DFT results

Rb2CaZn2Se4 in C2/m, (010)-oriented surface, 8.2 Å slab
functional: HISS
remark: doubtful: it includes the strain energy of another functional's geometry
surface energy: 0.5 J/m2

CsCl-type ScAg, (110)-oriented surface, 7.2 Å slab
functional: PBEsol
surface energy: 1.3 J/m2

TiPtNiZn in I-4m2, (100)-oriented surface, 7.6 Å slab
functional: rMS-RPBEl
remark: doubtful: it includes the strain energy of another functional's geometry
surface energy: 2.1 J/m2

Sc2RuZn4 in P4/nmm, (100)-oriented surface, 16.7 Å slab
functional: HISS
remark: doubtful: it includes the strain energy of another functional's geometry
surface energy: 1.5 J/m2

Ni3AuZn2 in P4/mmm, (101) surface, 8.0 Å film
functional: PBEsol
surface energy: 1.9 J/m2

InAl4As3Sb2 in Cm, (010)-oriented surface, 8.4 Å slab
functional: rVV10
remark: doubtful: it includes the strain energy of another functional's geometry
surface energy: 0.7 J/m2

CsLaTe2 in R-3m, (11-20)-oriented surface, 4.7 Å slab
functional: r2SCAN
surface energy: 0.3 J/m2

YIr3 in C2/m, (100)-oriented surface, 4.3 Å slab
functional: PET-OMAD-S (machine-learned potential)
surface energy: 2.0 J/m2

SrZnAsF in P4/nmm, (100) surface, 4.1 Å film
functional: vdW-DF-C09
remark: doubtful: it includes the strain energy of another functional's geometry
surface energy: 0.9 J/m2

Mg6InBi5 in P-1, (010) surface, 19.6 Å film
functional: r2SCAN
surface energy: 0.4 J/m2

bismuth oxysulphide in Pnnm, (100)-oriented surface, 7.6 Å slab
functional: HSE06
surface energy: 0.4 J/m2

HfMo2N3 in P6322, (10-10)-oriented surface, 13.0 Å slab
functional: PET-OMat-S (machine-learned potential)
surface energy: 2.1 J/m2

Mg2HgZnS4 in P3m1, (11-20) surface, 4.0 Å film
functional: r2SCAN+SOC
remark: doubtful: it includes the strain energy of another functional's geometry
surface energy: 0.3 J/m2

ZrGe2O6 in P-31m, (10-10) surface, 12.7 Å film
functional: r2SCAN+rVV10
surface energy: 1.9 J/m2

BaMg2AuAg in I4mm, (100)-oriented surface, 6.7 Å slab
functional: HSE06
remark: doubtful: it includes the strain energy of another functional's geometry
surface energy: 0.6 J/m2

UWC2 in Pnma, (001) surface, 11.0 Å film
functional: HSE06
remark: doubtful: it includes the strain energy of another functional's geometry
surface energy: 3.3 J/m2

In3Ga2P3Sb2 in Cm, (010)-oriented surface, 4.2 Å slab
functional: PET-OMat-S (machine-learned potential)
surface energy: 0.4 J/m2

Li2BaSrSb2 in P-3m1, (11-20)-oriented surface, 4.8 Å slab
functional: LDA
remark: doubtful: it includes the strain energy of another functional's geometry
surface energy: 0.6 J/m2

titanium monoaluminide in R-3m, (0001)-oriented surface, 9.1 Å slab
functional: LDA
remark: doubtful: it includes the strain energy of another functional's geometry
surface energy: 0.9 J/m2

LaPtPdIn in P-6m2, (11-20)-oriented surface, 11.5 Å slab
functional: PBEsol
surface energy: 1.2 J/m2

elemental manganese in Cmcm, (010)-oriented surface, 13.7 Å slab
functional: PBEsol
surface energy: 3.6 J/m2

YAu2Ga2 in P4/nmm, (100)-oriented surface, 4.3 Å slab
functional: PET-MAD-S 1.6 (machine-learned potential)
remark: doubtful: the cells may differ in a second way, such as a distortion that only some of them made, so their differences needn't come from the stated change
surface energy: 1.1 J/m2

YPt2Al in P63/mmc, (10-10)-oriented surface, 11.2 Å slab
functional: vdW-DF-cx
remark: doubtful: it includes the strain energy of another functional's geometry
surface energy: 2.2 J/m2

Fe6Co in R-3m, (0001) surface, 17.0 Å film
functional: PBEsol
surface energy: 3.2 J/m2